Task: estimate the WC result for D024 TiPd3 in P63/mmc (remark: doubtful: the average over energy may be far from the value at the Fermi level itself, and can even change the other way).
Answer: density of states N(E) averaged over approximately E_F ± 0.4 eV 0.492 states/eV per atom

Task: estimate the PBEsol result for an Ag dopant on a Pt site in LaPt4Au8 in #139 (doped with 6.25% silver).
Answer: density of states N(E) averaged over approximately E_F ± 0.4 eV 0.424 states/eV per atom

Q: What does rVV10 give for W2MoReS8 in #44?
A: The density of states N(E) averaged over approximately E_F ± 0.4 eV is 0.261 states/eV per atom.

Q: What does MS1 give for SrCaAu2In2 in #12?
A: The density of states N(E) averaged over approximately E_F ± 0.4 eV is 0.515 states/eV per atom.

Q: What does PBEsol give for Sn2Si6C5Ge3 in #6?
A: The density of states N(E) averaged over approximately E_F ± 0.4 eV is 0.187 states/eV per atom.

Q: What does PBEsol+D3(BJ) give for a Hg dopant on an Al site (next to 3 Al and 5 Au) in Sr2Au5Al5 in #47 (1 out of 10)?
A: The density of states N(E) averaged over approximately E_F ± 0.4 eV is 0.386 states/eV per atom.

Q: What does HSE06 give for W2Mo4C5Si in #156?
A: The density of states N(E) averaged over approximately E_F ± 0.4 eV is 0.247 states/eV per atom.

Q: What does mBEEF give for TiMo3Te8 in #8?
A: The density of states N(E) averaged over approximately E_F ± 0.4 eV is 0.453 states/eV per atom.

Task: estimate the r2SCAN result for a Cd dopant on a Ga site in MnCuGa in #189 (1 out of 9).
Answer: density of states N(E) averaged over approximately E_F ± 0.4 eV 0.437 states/eV per atom, DOS spin polarization near E_F -39.87 %, net spin magnetic moment per cell 32.02 μ_B and maximum atom-resolved spin moment 3.645 μ_B

Q: What does HSEsol give for AuIn in #194?
A: The density of states N(E) averaged over approximately E_F ± 0.4 eV is 0.339 states/eV per atom.

Task: estimate the rev-vdW-DF2 result for Ag11CuSn3Sb in Pmm2.
Answer: density of states N(E) averaged over approximately E_F ± 0.4 eV 0.268 states/eV per atom

Q: What does N12 give for a Ga dopant on an Al site (site 4 of 4) in Pt3Ni4Al7 in #123 (doped with 3.57% gallium)?
A: The density of states N(E) averaged over approximately E_F ± 0.4 eV is 0.385 states/eV per atom.

Q: What does r2SCAN give for AlB2-type vanadium diboride?
A: The density of states N(E) averaged over approximately E_F ± 0.4 eV is 0.372 states/eV per atom.

Q: What does LDA give for a neutral Si-on-Rh antisite in Ti2RhSi2 in P4/mbm (30-atom cell)?
A: The density of states N(E) averaged over approximately E_F ± 0.4 eV is 0.678 states/eV per atom.

Task: estimate the PBEsol result for a Li dopant on a Hf site in δ-hafnium nitride (doped with 12.5% lithium).
Answer: density of states N(E) averaged over approximately E_F ± 0.4 eV 0.210 states/eV per atom

Q: What does r2SCAN give for a neutral Mo vacancy (6-fold site) in Mo9NiSi6 in #5 (calculated in a cell of 32 atoms)?
A: The density of states N(E) averaged over approximately E_F ± 0.4 eV is 0.519 states/eV per atom.

Task: estimate the vdW-DF3-opt1 result for a Sc dopant on a Ta site in tantalum disulfide (TaS2) in #166 (doped with 14.3% scandium) (remark: doubtful: the cells may differ in a second way, such as a distortion that only some of them made, so their differences needn't come from the stated change).
Answer: density of states N(E) averaged over approximately E_F ± 0.4 eV 0.338 states/eV per atom

Q: What does r2SCAN give for neutral interstitial Te in La8GeTe4S3 in #166 (calculated in a cell of 32 atoms)?
A: The density of states N(E) averaged over approximately E_F ± 0.4 eV is 0.410 states/eV per atom.

Task: estimate the LDA result for a Ca dopant on a Pt site in WPt2 in #71 (doped with 25% calcium).
Answer: density of states N(E) averaged over approximately E_F ± 0.4 eV 0.723 states/eV per atom

Q: What does MS0 give for a Sb dopant on a Ge site in La3Pt3Ge in #2 (1 out of 4)?
A: The density of states N(E) averaged over approximately E_F ± 0.4 eV is 0.678 states/eV per atom.

Q: What does PBEsol give for Nb4VMo3Cr16 in #215?
A: The density of states N(E) averaged over approximately E_F ± 0.4 eV is 1.272 states/eV per atom and the excess enthalpy over a mechanical mixture of F-43m NbVCr4 and F-43m NbMoCr4 is 0.382 meV/atom.

Q: What does r2SCAN+SOC give for a Cd dopant on a Ti site (15-fold site) in pentatitanium trisilicide (Ti5Si3) in #193 (1 out of 20)?
A: The density of states N(E) averaged over approximately E_F ± 0.4 eV is 0.638 states/eV per atom.

Q: What does PBEsol give for Ca3Mg3Pd5AuGa6 in #12 (dopants on nearby sites)?
A: The density of states N(E) averaged over approximately E_F ± 0.4 eV is 0.399 states/eV per atom.

Task: estimate the HSE06+D3(BJ) result for a Sn dopant on a Te site in 1T-titanium ditelluride (1 out of 18).
Answer: density of states N(E) averaged over approximately E_F ± 0.4 eV 0.358 states/eV per atom

Task: estimate the r2SCAN+D3(BJ) result for a Cl dopant on a S site (site 2 of 5) in Nb2W2S5Se3 in #6 (1 out of 10).
Answer: density of states N(E) averaged over approximately E_F ± 0.4 eV 0.398 states/eV per atom

Q: What does rev-vdW-DF2 give for a neutral Se-on-W antisite (next to 4 S and 2 Se) in NbW3S2Se6 in Imm2 (24-atom cell)?
A: The density of states N(E) averaged over approximately E_F ± 0.4 eV is 0.243 states/eV per atom.

Task: estimate the HSE12s result for neutral antisite Mo on the Co sublattice in Mo4Co3 in #65 (calculated in a cell of 28 atoms).
Answer: density of states N(E) averaged over approximately E_F ± 0.4 eV 0.614 states/eV per atom

Q: What does r2SCAN give for Sr5Al5Sn in #187 (remark: doubtful)?
A: The density of states N(E) averaged over approximately E_F ± 0.4 eV is 0.352 states/eV per atom.

Task: estimate the WC result for Ir2CoGa4 in #166.
Answer: density of states N(E) averaged over approximately E_F ± 0.4 eV 0.563 states/eV per atom

Q: What does r2SCAN+SOC give for neutral interstitial Zn in LaZnSi in #194 (calculated in a cell of 24 atoms)?
A: The density of states N(E) averaged over approximately E_F ± 0.4 eV is 0.407 states/eV per atom.

Task: estimate the PBEsol result for an Y dopant on a Ru site in layered perovskite distrontium ruthenate in #139 (1 out of 5).
Answer: density of states N(E) averaged over approximately E_F ± 0.4 eV 0.415 states/eV per atom

Task: estimate the PBEsol result for a neutral Y-on-Bi antisite in Y2Ge2Bi in P4/mbm (30-atom cell).
Answer: density of states N(E) averaged over approximately E_F ± 0.4 eV 0.535 states/eV per atom